{"formula": "Al4CO4", "sg": "No. 36", "xc": "DFT-HSE06", "remark": "without LO-TO splitting", "highest phonon wavenumber at q = 0 (without LO–TO splitting) [1/cm]": 920}
{"formula": "Ba2CdO3 (barium cadmium oxide)", "sg": "No. 71", "xc": "SCAN+rVV10", "electron band mass [mₑ]": 0.38}
{"formula": "NaGeAs", "sg": "No. 186", "xc": "DFT-HSE06", "ΔEf [eV per atom]": -0.32}
{"formula": "Li2ZrSe3", "sg": "C2/m", "xc": "DFT-HSE06", "theoretical band gap Eg [eV]": 1.76}